Calculated properties

Cl-covered monoclinic HfO2(-111) with 2.3 terminal (on-top) and 6.9 bridging Cl per nm², recoil ejection of Cl from the surface, single recoil event of 5.999 eV, Cl knocked outward at 0° to the surface normal, starting 0.47 Å below the highest atom, 3 Cl-Hf bonds to the substrate, 1.31 nm² supercell at 0 K / r2SCAN molecular dynamics (remark: the fragment may still share charge with the slab where its flight was stopped) / attractive force drawing Cl back to the surface after 9.34 fs 2.15 eV/Å / attractive force drawing Cl back to the surface after 19.93 fs 2.17 eV/Å / attractive force drawing Cl back to the surface after 32.05 fs 1.71 eV/Å / attractive force drawing Cl back to the surface after 43.55 fs 1.33 eV/Å / attractive force drawing Cl back to the surface after 59.26 fs 0.92 eV/Å / attractive force drawing Cl back to the surface after 76.92 fs 0.56 eV/Å